| Formula | Case | Theory | Remark | EB(Zn 2p) − ⟨EB(Zn 2p, defect-free film)⟩ [eV] |
|---|---|---|---|---|
| InGaZnO4 (amorphous, quench rate = 270 K/ps) | Zn atom (neighbours O at 1.90, 2.04 and 2.12 Å; H at 1.66 Å; nearest metal Ga at 2.79 Å; 1.66 Å from the defect) at an O vacancy holding one H (charge +1; as H on metal; the missing O was bonded to 1 In and 3 Zn; nearest metals Zn at 1.9 Å, Zn at 1.9 Å, Zn at 2.3 Å, In at 2.4 Å and Ga at 3.6 Å) | r²SCAN ΔSCF | not checked against measurements; a learned potential made the glass; without the cell's charged background, about 0.2 eV higher per unit of positive charge | 0.87 |